DFT results

GdCoZnGa3 [Cmcm] was studied in r²SCAN+rVV10, where its heat of formation equals -0.4 eV per atom.
rhombohedral Li6MgHfO6 [No. 146] was studied in an optimally tuned hybrid (PBE-based, with a spin-orbit correction), where its theoretical smallest vertical gap minus fundamental gap at the optimally tuned hybrid level equals 0.00 eV.
trigonal AuHg [No. 164] was studied in r2SCAN, where its net magnetization equals 0.0 μB per atom.
HoNiBi [F-43m] was studied in PBE, where its heat of formation equals -0.7 eV per atom.
Within r²SCAN with independent particles and HSE06's gap, at long wavelengths, tetragonal LuUO4 [No. 127] (gap: HSE06, wavelength: 589, thickness: 500) is found to have an independent-particle refractive index in the long-wavelength limit of 2.21 and a zero-frequency birefringence at the independent-particle level of 0.110.
rhombohedral Sr4MnO5 [No. 166] was studied in r2SCAN, where its net magnetization equals 0.0 μB per atom.
Within r2SCAN, V2WRuP4 [P21] is found to have a heat of formation of -0.7 eV per atom.
Within r²SCAN+U, tetragonal K2AuCrF6 [No. 139] is found to have a largest local moment of 2.40 μ_B, a saturation magnetization of 0.00 T and a FM stabilisation energy against the most favourable competing order of -2 meV per magnetic atom.